DFT results

Within derived from DFT (r2SCAN), CaLuCuS3 in Cmcm is found to have a band gap of the r2SCAN run from which G0W0 starts of 1.61 eV.
Li2MnWO6 in R3 (start: r²SCAN) was studied in DFT (r2SCAN), where its band gap of the r2SCAN run from which G0W0 starts equals 1.61 eV.
yttrium thiophosphate (YPS4) in I41/acd was studied in derived from DFT (r2SCAN), where its band gap of the r2SCAN run from which G0W0 starts equals 2.54 eV.
Y3CuSnSe7 in P63 was studied in derived from DFT (r2SCAN), where its band gap of the r2SCAN run from which G0W0 starts equals 1.37 eV.
K2HgGeTe4 in I-42m was studied in derived from DFT (r2SCAN), where its band gap of the r2SCAN run from which G0W0 starts equals 0.49 eV.
Bi2(TeO4)(TeO3)2 in C2/c was studied in derived from DFT (r2SCAN), where its band gap of the r2SCAN run from which G0W0 starts equals 3.27 eV.
CsY2CuSe4 in Cmcm was studied in derived from DFT (r2SCAN), where its band gap of the r2SCAN run from which G0W0 starts equals 1.16 eV.
Within derived from DFT (r2SCAN), chalcopyrite magnesium germanium diarsenide is found to have a band gap of the r2SCAN run from which G0W0 starts of 1.21 eV.
AgMg2AlTe4 in I-42m was studied in derived from DFT (r2SCAN), where its band gap of the r2SCAN run from which G0W0 starts equals 2.35 eV.
Ga2O3 in Cc was studied in derived from DFT (r2SCAN), where its band gap of the r2SCAN run from which G0W0 starts equals 2.83 eV.
CsCuO in Cmcm was studied in derived from DFT (r2SCAN), where its band gap of the r2SCAN run from which G0W0 starts equals 1.32 eV.
anti-bixbyite trimagnesium dinitride was studied in derived from DFT (r2SCAN), where its band gap of the r2SCAN run from which G0W0 starts equals 2.22 eV.
Bi3ScO6 in Ia-3 (start: r²SCAN) was studied in derived from DFT (r2SCAN), where its band gap of the r2SCAN run from which G0W0 starts equals 2.53 eV.
Within derived from DFT (r2SCAN), BaDyCuTe3 in Cmcm (remark: 4f levels left out) is found to have a band gap of the r2SCAN run from which G0W0 starts of 0.81 eV.
CuGe2P3 in Cc was studied in derived from DFT (r2SCAN), where its band gap of the r2SCAN run from which G0W0 starts equals 0.18 eV.
2H-copper(I) chromite was studied in DFT (r2SCAN), where its band gap of the r2SCAN run from which G0W0 starts equals 2.05 eV.
Within derived from DFT (r2SCAN), InAl2N3 in Cmc21 is found to have a band gap of the r2SCAN run from which G0W0 starts of 2.79 eV.
spinel nickel orthogermanate (start: r²SCAN) was studied in DFT (r2SCAN), where its band gap of the r2SCAN run from which G0W0 starts equals 2.37 eV.
Within derived from DFT (r2SCAN), marcasite-type osmium diphosphide in Pnnm is found to have a band gap of the r2SCAN run from which G0W0 starts of 0.93 eV.
AgMg2GaTe4 in I-4 was studied in derived from DFT (r2SCAN), where its band gap of the r2SCAN run from which G0W0 starts equals 1.59 eV.
YCrTeO6 in P-31c (start: r²SCAN) was studied in DFT (r2SCAN), where its band gap of the r2SCAN run from which G0W0 starts equals 2.89 eV.
Na2CdCl4 in Pbam was studied in derived from DFT (r2SCAN), where its band gap of the r2SCAN run from which G0W0 starts equals 4.39 eV.
Within derived from DFT (r2SCAN), Pb3O4 in Pbam is found to have a band gap of the r2SCAN run from which G0W0 starts of 1.35 eV.
Within derived from DFT (r2SCAN), BaW2O6 in C2/m is found to have a band gap of the r2SCAN run from which G0W0 starts of 1.60 eV.